Computed values

cubic Ga₂RhRu (space group Fm-3m, No. 225) was studied in LDA, where its average DOS within approximately ±0.2 eV of the Fermi level equals 0.273 states/eV per atom, its ⟨vF⟩ equals 7.817 10⁵ m/s, its GH equals 106.0 GPa, its VRH-averaged elastic modulus E equals 275.5 GPa, its elastic tensor component C11 equals 369.2 GPa and its elastic tensor component C12 equals 160.0 GPa.